amorphous InGaZnO4 with a low mass density of 4.75 g cm⁻³, Ga atom (neighbours O at 1.81, 1.84 and 1.84 Å; H at 1.65 Å; nearest metal In at 2.97 Å; 1.65 Å from the defect) at an O vacancy holding one H (charge +1; as H on metal; the missing O was bonded to 1 Ga and 3 Zn; nearest metals Ga at 1.7 Å, Zn at 2.0 Å, Zn at 2.3 Å, Zn at 2.6 Å and Ga at 3.8 Å) | r²SCAN (remark: such values missed their lab check; a learned potential made the glass) | C_Q(⁷¹Ga): 15.5 MHz | EFG asymmetry parameter η: 0.45